{"compound": "MoTe2", "space_group": "P21/m", "method": "OFR2", "average DOS within approximately ±0.4 eV of the Fermi level [states/eV per atom]": 0.340}
{"compound": "La3Cu4P4O2", "space_group": "I4/mmm", "system": "neutral phosphorus vacancy defect (Vac_P) (5-fold site), 26-atom host supercell", "method": "N12", "average DOS within approximately ±0.4 eV of the Fermi level [states/eV per atom]": 0.251}
{"compound": "ZrTa2", "space_group": "Fd-3m", "system": "neutral tantalum vacancy defect (Vac_Ta), 24-atom host supercell", "method": "N12", "average DOS within approximately ±0.4 eV of the Fermi level [states/eV per atom]": 1.417}
{"compound": "Nb3Ru", "space_group": "Pm-3n", "system": "tantalum substituting for niobium (Ta_Nb), 1 in every 24 substituted", "method": "HISS", "average DOS within approximately ±0.4 eV of the Fermi level [states/eV per atom]": 0.481}
{"compound": "Ti2FeCoSb2", "space_group": "I-42d", "method": "GAM", "average DOS within approximately ±0.4 eV of the Fermi level [states/eV per atom]": 0.893, "near-E_F spin polarization [%]": -46.88, "max. atomic spin moment m_s [Bohr magnetons]": 1.405}
{"compound": "Ba4LaRu3O12", "space_group": "C2/m", "system": "iron substituting for ruthenium (Fe_Ru) (site 1 of 2), 1 in every 6 substituted", "method": "r²SCAN+rVV10", "average DOS within approximately ±0.4 eV of the Fermi level [states/eV per atom]": 0.225, "near-E_F spin polarization [%]": -48.92, "total spin magnetic moment of the cell [Bohr magnetons]": 11.95, "max. atomic spin moment m_s [Bohr magnetons]": 1.620}
{"compound": "Nb3WSeTe7", "space_group": "Cm", "method": "TM", "average DOS within approximately ±0.4 eV of the Fermi level [states/eV per atom]": 0.631}
{"compound": "HfCoAl5", "space_group": "P4/mmm", "system": "neutral hafnium vacancy defect (Vac_Hf), 28-atom host supercell", "method": "mBEEF", "average DOS within approximately ±0.4 eV of the Fermi level [states/eV per atom]": 0.319}
{"compound": "LaRu2Ga2", "space_group": "I4/mmm", "system": "platinum substituting for ruthenium (Pt_Ru), 1 in every 10 substituted", "method": "r²SCAN+D3(BJ)-ATM", "average DOS within approximately ±0.4 eV of the Fermi level [states/eV per atom]": 0.622}
{"compound": "Ge3C2", "space_group": "Imm2", "system": "neutral hydrogen interstitial (H_i), 30-atom host supercell", "method": "MS1", "average DOS within approximately ±0.4 eV of the Fermi level [states/eV per atom]": 0.077}
{"compound": "Pt7Cu2", "space_group": "P-31m", "method": "HSE06", "average DOS within approximately ±0.4 eV of the Fermi level [states/eV per atom]": 0.662}
{"compound": "cubic titanium carbide", "system": "calcium substituting for titanium (Ca_Ti), 1 in every 16 substituted", "method": "r²SCAN", "average DOS within approximately ±0.4 eV of the Fermi level [states/eV per atom]": 0.216}
{"compound": "SnGeSe3", "space_group": "P-31m", "method": "HSE06", "average DOS within approximately ±0.4 eV of the Fermi level [states/eV per atom]": 0.289}
{"compound": "PbNbO3", "space_group": "Pm-3m", "system": "neutral niobium vacancy defect (Vac_Nb), 40-atom host supercell", "method": "PBEsol", "average DOS within approximately ±0.4 eV of the Fermi level [states/eV per atom]": 0.256}
{"compound": "Ti6Bi2As", "space_group": "P31m", "system": "neutral arsenic-on-bismuth antisite defect (As_Bi), 27-atom host supercell", "method": "v2-sregTM", "average DOS within approximately ±0.4 eV of the Fermi level [states/eV per atom]": 0.938}
{"compound": "Hf3Zr4N7", "space_group": "C2/m", "system": "neutral Hf vacancy (site 2 of 2), 42-atom cell", "method": "r²SCAN", "average DOS within approximately ±0.4 eV of the Fermi level [states/eV per atom]": 0.280}
{"compound": "Ca3Pt7Cu2", "space_group": "C2/m", "system": "neutral Cu-on-Pt antisite (6-fold site), 36-atom cell", "method": "MS1", "average DOS within approximately ±0.4 eV of the Fermi level [states/eV per atom]": 0.528}
{"compound": "TiAu4", "space_group": "I4/m", "system": "Hf substituting for Au, 4.17% Hf", "method": "HISS", "average DOS within approximately ±0.4 eV of the Fermi level [states/eV per atom]": 0.335}
{"compound": "La2Ni2GeAs", "space_group": "P-6m2", "system": "neutral germanium-on-arsenic antisite defect (Ge_As), 24-atom host supercell", "method": "LDA", "average DOS within approximately ±0.4 eV of the Fermi level [states/eV per atom]": 0.804}
{"compound": "Ta2IrGa3", "space_group": "P63/mmc", "system": "niobium substituting for tantalum (Nb_Ta), 1 in every 12 substituted", "method": "r²SCAN", "average DOS within approximately ±0.4 eV of the Fermi level [states/eV per atom]": 0.470}
{"compound": "Ca3Pt2Ga9", "space_group": "C2/m", "method": "rev-vdW-DF2", "average DOS within approximately ±0.4 eV of the Fermi level [states/eV per atom]": 0.327}
{"compound": "Sc5CSe4", "space_group": "I4/m", "system": "P substituting for Se, 1 in 12", "method": "PBEsol", "average DOS within approximately ±0.4 eV of the Fermi level [states/eV per atom]": 0.433}
{"compound": "MgLa2Cu4Si3", "space_group": "P-4m2", "method": "LDA", "average DOS within approximately ±0.4 eV of the Fermi level [states/eV per atom]": 0.432}
{"compound": "Zr3W3N4", "space_group": "C2", "system": "neutral zirconium-on-tungsten antisite defect (Zr_W) (site 2 of 2), 30-atom host supercell", "method": "HSE06", "average DOS within approximately ±0.4 eV of the Fermi level [states/eV per atom]": 0.302}